Pd3Se4 (Fd-3m) by r²SCAN -> formation energy -0.33 eV/atom
monoclinic La₅ScSb₆ (C2/m) by PBEsol -> formation energy -1.17 eV/atom
tetragonal ScTiCu₄ (P4/mmm) by PET-OMat-S (machine-learned potential) -> formation energy -0.18 eV/atom
tetragonal YPt₂P₂ (P4/nmm) by SevenNet-l3i5 (machine-learned potential) -> formation energy -0.94 eV/atom
hexagonal VRh₇ (P6̄m2) by HSE06 (remark: doubtful: it includes the strain energy of another functional's geometry) -> formation energy -0.22 eV/atom
monoclinic MnFe₂SiGe (P2/m) by r2SCAN+rVV10 (remark: doubtful: it includes the strain energy of another functional's geometry) -> formation energy -0.12 eV/atom
C26H26Br2N2S3 (P-1) by LDA (remark: doubtful: it includes the strain energy of another functional's geometry) -> formation energy -0.06 eV/atom
monoclinic ZrVSe₄ (P2/m) by SCAN (remark: doubtful: it includes the strain energy of another functional's geometry) -> formation energy -1.11 eV/atom
trigonal ordered Cd₀.₂₅Hg₀.₅Zn₀.₂₅S (P3m1) by r²SCAN -> formation energy -0.55 eV/atom
tetragonal TaCo₈ (I4/mmm) by r²SCAN (remark: doubtful: it includes the strain energy of another functional's geometry) -> formation energy 0.02 eV/atom
orthorhombic Ga₃AlNBi₃ (Pmm2) by PBEsol -> formation energy 0.11 eV/atom
orthorhombic Ga₄Al₃P₃As₄ (Imm2) by r²SCAN -> formation energy -0.56 eV/atom
CaPdIn6 (P4/mmm) by r²SCAN -> formation energy -0.37 eV/atom
tetragonal Sc₂Cu₂Sn (P4/mbm) by PBEsol -> formation energy -0.48 eV/atom
monoclinic Li₃CrH₆ (C2/m) by PBEsol -> formation energy -0.23 eV/atom
tetragonal Ba₂Ag₄Sn₃Pb (P4̄m2) by PET-OMAD-S (machine-learned potential) -> formation energy -0.39 eV/atom